Calculated properties

crystal; symmetry; system; method; remark; energy of substitution [eV]
tetragonal diplatinum silicide; -; Li incorporated on the Pt sublattice, substitution level 1/32; r2SCAN+SOC; -; 0.59
RuRh5Al6; Immm, No. 71; Sn incorporated on the Al sublattice (next to 6 Rh and 2 Ru), substitution level 1/12; r2SCAN; doubtful; 2.24
BeHgS2; P-4m2, No. 115; Al incorporated on the Be sublattice, substitution level 1/8; MACE-MPA-0+D3(BJ) (machine-learned potential); -; 0.05
Nb2CN; P63/mmc, No. 194; Cl incorporated on the C sublattice, substitution level 1/8; PBEsol; -; 1.05
TiTa2V3C3; P3m1, No. 156; Mn incorporated on the vanadium sublattice (site 1 of 3), substitution level 1/12; PET-OMat-S (machine-learned potential); -; 0.55
LiHFeAsO5; P-1; Br substituting for O (site 4 of 5), 1 in 20; r2SCAN; not the ground state; 3.06
VRh2Ga; P4/mmm; Ru substituting for Rh, 1 in 16; r2SCAN; doubtful: the cells may differ in a second way, such as a distortion that only some of them made, so their differences needn't come from the stated change; 0.46
ScTi2Al4; I4/mmm, No. 139; W incorporated on the Ti sublattice, substitution level 1/8; PET-MAD-S 1.6 (machine-learned potential); -; 0.40
InGa7Te2Se6; P1, No. 1; Sb incorporated on the Te sublattice (next to 1 Ga and 2 In), substitution level 1/4; HSE06+D3(BJ); doubtful: it includes the strain energy of another functional's geometry; 1.39
Zr4MoIr3; I4/mmm, No. 139; Co incorporated on the Ir sublattice (site 2 of 2), substitution level 1/12; r2SCAN+rVV10; doubtful: it includes the strain energy of another functional's geometry; 1.07
delafossite CuAlO2; R-3m; Se substituting for Al, 1 in 7; PBEsol; -; 9.30
HfTi4Mo3Si8; Pmm2, No. 25; In incorporated on the Si sublattice (site 2 of 4), substitution level 1/16; MS1; doubtful: it includes the strain energy of another functional's geometry; 1.05
CoPtNi2; P4mm, No. 99; Al incorporated on the Pt sublattice, substitution level 1/8; PBEsol; -; -1.72
Ga2AlP3; P3m1, No. 156; In incorporated on the Al sublattice (site 1 of 2), substitution level 1/8; LDA; doubtful: it includes the strain energy of another functional's geometry; 0.87
BeSb2; C2/c; Te substituting for Sb (site 2 of 5), 1 in 32; r2SCAN; -; 0.31
rhombohedral BaTiO3; R3m; Lu substituting for Ba, 1 in 9; r2SCAN+D3(BJ)-ATM+SOC; doubtful: it includes the strain energy of another functional's geometry; 0.30
Pt5Se7Te3; P1, No. 1; P incorporated on the Te sublattice (site 3 of 3), substitution level 1/6; PET-OMat-S (machine-learned potential); doubtful: it includes the strain energy of another functional's geometry; 0.37
In7Sn3; P63mc, No. 186; Ga incorporated on the In sublattice (6-fold site), substitution level 1/28; PBEsol; -; -0.07
KNaRu2O6; C2/c; Ba substituting for K, 1 in 4; r2SCAN+D3(BJ); not the ground state; -2.28
La8Rh5Ag; I-4, No. 82; Pd incorporated on the Rh sublattice (site 2 of 2), substitution level 1/10; r2SCAN; -; 0.06
Hg5SeTe4; Cm; Ag substituting for Hg (site 5 of 5), 1 in 15; BEEF-vdW; doubtful: it includes the strain energy of another functional's geometry; 0.20
Mg2SiO4; P-3m1; Sn substituting for Si, 1 in 6; r2SCAN; -; 5.19
Cd3STe2; P1, No. 1; Sb incorporated on the Te sublattice (site 2 of 4), substitution level 1/8; optB88-vdW; doubtful: it includes the strain energy of another functional's geometry; 1.38
lithium manganese borate (LiMnBO3); P-6, No. 174; Pb incorporated on the Li sublattice, substitution level 1/6; vdW-DF-cx; "not the ground state; doubtful: it includes the strain energy of another functional's geometry"; 4.70